DFT results

[r²SCAN] Sc-Rh-Ga compound Sc2Rh3Ga2 in C2/m, monoclinic: electrons per atom (filled shells, Ga 4p) = 2.2, band centre from the Fermi level (filled shells, Ga 4p) = -3.39 eV
[r²SCAN] Hf2ZrInN (hafnium zirconium indium nitride) in P4/mmm, tetragonal: electrons per atom (filled shells, Hf 5d) = 2.8, band centre from the Fermi level (filled shells, Hf 5d) = -2.64 eV, electrons per atom (filled shells, Zr 4d) = 3.0, band centre from the Fermi level (filled shells, Zr 4d) = -2.14 eV, electrons per atom (filled shells, In 5s) = 1.1, band centre from the Fermi level (filled shells, In 5s) = -6.82 eV
[r2SCAN+U] KBaFeF6 (potassium barium iron fluoride) in P312, trigonal: electrons per atom (filled shells, K 3p) = 6.0, band centre from the valence band top (filled shells, K 3p) = -9.76 eV, electrons per atom (filled shells, Ba 5p) = 5.9, band centre from the valence band top (filled shells, Ba 5p) = -9.23 eV, electrons per atom (filled shells, Fe 3d) = 5.5, band centre from the valence band top (filled shells, Fe 3d) = -4.82 eV
[r²SCAN] SnMnCu2SeS3 in Cm, monoclinic: electrons per atom (filled shells, Sn 5p) = 2.0, electrons per atom (filled shells, Se 4p) = 4.8, band centre from the valence band top (filled shells, Se 4p) = -3.55 eV, electrons per atom (filled shells, S 3p) = 4.8, band centre from the valence band top (filled shells, S 3p) = -4.13 eV
[r2SCAN+rVV10] Sn3Y8Te4Se in R-3m, rhombohedral: electrons per atom (filled shells, Te 5s) = 1.6, band centre from the Fermi level (filled shells, Te 5s) = -12.52 eV, electrons per atom (filled shells, Te 5p) = 4.6, band centre from the Fermi level (filled shells, Te 5p) = -4.18 eV, electrons per atom (filled shells, Se 4p) = 4.7, band centre from the Fermi level (filled shells, Se 4p) = -4.77 eV
[r²SCAN] LaAuZnP2 (lanthanum gold zinc phosphide) in P3m1, trigonal: electrons per atom (filled shells, La 5d) = 2.1, electrons per atom (filled shells, La 4f) = 0.2, band centre from the valence band top (filled shells, La 4f) = -2.40 eV, electrons per atom (filled shells, Au 5d) = 9.6, band centre from the valence band top (filled shells, Au 5d) = -5.35 eV, electrons per atom (filled shells, Zn 3d) = 10
[r²SCAN] Li3In(PO4)2 in C2/m: electrons per atom (filled shells, In 5s) = 0.5, band centre from the valence band top (filled shells, In 5s) = -6.36 eV, electrons per atom (filled shells, In 5p) = 0.8, band centre from the valence band top (filled shells, In 5p) = -4.94 eV, electrons per atom (filled shells, P 3p) = 1.1, band centre from the valence band top (filled shells, P 3p) = -5.11 eV
[r²SCAN] Ce2Zn3Ge6 (cerium zinc germanide) in Cmcm, orthorhombic: electrons per atom (filled shells, Ce 5d) = 2.4, band centre from the Fermi level (filled shells, Ce 5d) = -3.14 eV, electrons per atom (filled shells, Ce 4f) = 1.2, band centre from the Fermi level (filled shells, Ce 4f) = -0.39 eV, electrons per atom (filled shells, Zn 3d) = 9.9, band centre from the Fermi level (filled shells, Zn 3d) = -7.92 eV
[r²SCAN] η-carbide-type Fe3W3N: electrons per atom (filled shells, W 5d) = 4.9, band centre from the Fermi level (filled shells, W 5d) = -3.18 eV, electrons per atom (filled shells, Fe 3d) = 6.7, band centre from the Fermi level (filled shells, Fe 3d) = -2.88 eV, electrons per atom (filled shells, N 2p) = 4.1, band centre from the Fermi level (filled shells, N 2p) = -7.24 eV
[r2SCAN+rVV10] C2H12F5N6Sb in C2/m, monoclinic: electrons per atom (filled shells, Sb 5s) = 1.6, band centre from the valence band top (filled shells, Sb 5s) = -4.92 eV, electrons per atom (filled shells, Sb 5p) = 1.2, band centre from the valence band top (filled shells, Sb 5p) = -3.44 eV, electrons per atom (filled shells, C 2p) = 1.8, band centre from the valence band top (filled shells, C 2p) = -6.08 eV
[r²SCAN] Ag-In compound Ag3In in C2/m, monoclinic: electrons per atom (filled shells, Ag 4d) = 9.8, band centre from the Fermi level (filled shells, Ag 4d) = -5.06 eV, electrons per atom (filled shells, In 5s) = 1.3, band centre from the Fermi level (filled shells, In 5s) = -6.05 eV, electrons per atom (filled shells, In 5p) = 2.6, band centre from the Fermi level (filled shells, In 5p) = -3.48 eV
[r2SCAN+rVV10] C13H10FNO in P21: electrons per atom (filled shells, C 2p) = 2.8, band centre from the valence band top (filled shells, C 2p) = -5.10 eV, electrons per atom (filled shells, H 1s) = 0.7, band centre from the valence band top (filled shells, H 1s) = -6.20 eV, electrons per atom (filled shells, O 2p) = 4.7, band centre from the valence band top (filled shells, O 2p) = -3.34 eV
[r²SCAN] InGeF5 in Immm, orthorhombic: electrons per atom (filled shells, In 5s) = 0.4, band centre from the valence band top (filled shells, In 5s) = -6.31 eV, electrons per atom (filled shells, In 5p) = 0.5, band centre from the valence band top (filled shells, In 5p) = -4.54 eV, electrons per atom (filled shells, Ge 4s) = 1.9, band centre from the valence band top (filled shells, Ge 4s) = -4.43 eV
[r²SCAN] La-Ir-Sn compound La2IrSn3 in Cm, monoclinic: electrons per atom (filled shells, Sn 5s) = 1.4, band centre from the Fermi level (filled shells, Sn 5s) = -7.47 eV, electrons per atom (filled shells, Sn 5p) = 2.6, band centre from the Fermi level (filled shells, Sn 5p) = -2.69 eV
[r²SCAN] ScSr2GeS5 in Cmc2_1, orthorhombic: electrons per atom (filled shells, Sc 3d) = 1.6, electrons per atom (filled shells, Ge 4s) = 1.5, band centre from the Fermi level (filled shells, Ge 4s) = -9.67 eV, electrons per atom (filled shells, Ge 4p) = 2.1, electrons per atom (filled shells, S 3p) = 5.0, band centre from the Fermi level (filled shells, S 3p) = -4.01 eV
[r²SCAN] Sr3CeTh2N6 in C2/m: electrons per atom (filled shells, Th 5f) = 0.7, band centre from the valence band top (filled shells, Th 5f) = -1.06 eV, electrons per atom (filled shells, N 2p) = 4.2, band centre from the valence band top (filled shells, N 2p) = -1.27 eV
[r²SCAN] BaIn(BF4)F2 in P1: electrons per atom (filled shells, B 2p) = 0.8, band centre from the valence band top (filled shells, B 2p) = -7.95 eV, electrons per atom (filled shells, F 2p) = 5.6, band centre from the valence band top (filled shells, F 2p) = -4.96 eV
[r²SCAN] Co4Y2Ge3P in P4mm, tetragonal: electrons per atom (filled shells, Y 4d) = 2.2, band centre from the Fermi level (filled shells, Y 4d) = -3.03 eV, electrons per atom (filled shells, Co 3d) = 8.0, band centre from the Fermi level (filled shells, Co 3d) = -1.96 eV, electrons per atom (filled shells, Ge 4s) = 1.4, band centre from the Fermi level (filled shells, Ge 4s) = -9.53 eV
[r²SCAN] Zn3Al2S6 (zinc aluminum sulfide) in R3, rhombohedral: electrons per atom (filled shells, Zn 3d) = 10, band centre from the valence band top (filled shells, Zn 3d) = -6.14 eV, electrons per atom (filled shells, Al 3p) = 1.6, electrons per atom (filled shells, S 3p) = 5.0, band centre from the valence band top (filled shells, S 3p) = -2.60 eV
[r²SCAN] Y-Pd-In compound Y2PdIn3 in Pmm2, orthorhombic: electrons per atom (filled shells, In 5p) = 2.3, band centre from the Fermi level (filled shells, In 5p) = -2.64 eV
[r²SCAN] Ti12InGa3 in Pmmm: electrons per atom (filled shells, Ga 4s) = 1.2, band centre from the Fermi level (filled shells, Ga 4s) = -6.97 eV, electrons per atom (filled shells, Ga 4p) = 2.8, band centre from the Fermi level (filled shells, Ga 4p) = -2.50 eV
[r2SCAN+U] CsFeBP3O11 in Pnma: electrons per atom (filled shells, P 3p) = 1.1, band centre from the valence band top (filled shells, P 3p) = -5.59 eV, electrons per atom (filled shells, O 2p) = 5.1, band centre from the valence band top (filled shells, O 2p) = -3.05 eV
[r2SCAN+rVV10] Ba6N3ClF2 in P-3m1, trigonal: electrons per atom (filled shells, F 2p) = 5.7, band centre from the valence band top (filled shells, F 2p) = -5.74 eV
[r²SCAN] La-Zr-Au-Al compound La2ZrAu3Al4 in P-4m2, tetragonal: electrons per atom (filled shells, La 5d) = 2.2, band centre from the Fermi level (filled shells, La 5d) = -2.07 eV, electrons per atom (filled shells, La 4f) = 0.2, band centre from the Fermi level (filled shells, La 4f) = -1.47 eV, electrons per atom (filled shells, Zr 4d) = 3.1, band centre from the Fermi level (filled shells, Zr 4d) = -1.46 eV